DFT results

LDA run on InSH (P-6m2) finished: D(E) averaged from about 0.2 eV below to about 0.2 eV above EF = 0.323 states/eV per atom, average vF = 5.466 10⁵ m/s
PBEsol run on Li2AgPSe3S (Cm) finished: mean high-frequency relative permittivity = 6.885, orientationally averaged refractive index in the long-wavelength limit = 2.624
PET-OMat-S+D3(BJ) (machine-learned potential) run on ordered BBr0.5I2.5 (Pm, no. 6), at 8 GPa finished: volume per atom = 26 Å³ per atom
HSE03 run on GdGaAl3 intermetallic (I4mm, no. 107) (remark: without LO-TO splitting) finished: ω_max(Γ) = 369 1/cm
DD-r2SCANH run on GaBa2O3Br (P4/nmm, no. 129) finished: calculated minimum direct band gap = 4.657 eV
DSH run on silver zinc iodide (AgZn2I5) (P1, no. 1), at 3 GPa finished: calculated energy gap = 3.9 eV
LDA run on CaSr3S4 (P4/mmm) finished: volume per atom = 25 Å³ per atom
SG4 run on Hg5Be3S6Se2 (P3m1, no. 156) finished: volume per atom = 22 Å³ per atom